DFT results

Sc$_{3}$MnS$_{4}$ in Pm$\bar{3}$m
functional: PET-OMat-S (machine-learned potential)
compression modulus: 93 GPa

SrCa$_{4}$MgO$_{6}$ in C2/m
functional: SevenNet-l3i5+D3(BJ) (machine-learned potential)
compression modulus: 105 GPa

Ta$_{2}$VCr in P4/mmm
functional: DFT-r2SCAN
compression modulus: 211 GPa

RuRhCrFeP$_{4}$ in Pm
functional: MACE-MPA-0 (machine-learned potential)
compression modulus: 165 GPa

ordered Hf$_{0.5}$Ti$_{1.5}$Pd in P4mm
functional: DFT-PBEsol
compression modulus: 153 GPa

ScRhAs in P$\bar{6}$2m
functional: DFT-PBEsol
compression modulus: 163 GPa

Tl$_{2}$CrF$_{6}$ in P$\bar{3}$m1
functional: DFT-PBEsol
compression modulus: 29 GPa

PdTeO3 in C2/m
functional: r2SCAN+rVV10
compression modulus: 58 GPa

ScZnSn in Pnma
functional: PET-MAD-S 1.6 (machine-learned potential)
compression modulus: 73 GPa

Zr3Sc5Pb8 in Cm
functional: PET-OMAD-S (machine-learned potential)
compression modulus: 73 GPa

KLiTa$_{2}$O$_{6}$ in R3
functional: DFT (LDA)
remark: doubtful: the cell is unstable against strain in DFT
compression modulus: 106 GPa

LaPd$_{4}$Ga in Cmmm
functional: MACE-MPA-0 (machine-learned potential)
compression modulus: 114 GPa

PdFePt$_{5}$ in Cm
functional: SevenNet-0 (machine-learned potential)
compression modulus: 212 GPa

CsSnFBr$_{2}$ in P2$_{1}$/m
functional: PET-MAD-S 1.6 (machine-learned potential)
compression modulus: 16 GPa

Ag2Al6AsP3Te4 in Fmm2
functional: PET-OMat-S (machine-learned potential)
compression modulus: 56 GPa

Cs4Mg2SnSi in Amm2
functional: DFT-HSE06
compression modulus: 12 GPa